Calculations on W3NbS7Se [P3m1] (+1% biaxial strain in the (0001) plane) with PBE+D3(BJ) yield an energy relative to the unstrained cell of 2.851 meV/atom and a mean in-plane stress, positive in tension of 2.663 GPa.